Simulation summary

When AgIrF$_6$ [P-1] is calculated with r2SCAN meta-GGA, the volume per atom is 14.5 Å³ per atom. When RbLa2Br4Cl [I4/mcm] is calculated with r2SCAN meta-GGA, the volume per atom is 31.8 Å³ per atom. When RuP$_3$ [P-1] is calculated with r2SCAN meta-GGA, the volume per atom is 15.3 Å³ per atom. We ran r2SCAN meta-GGA on VPdPt [Cmcm] and found that its volume per atom is 14.4 Å³ per atom.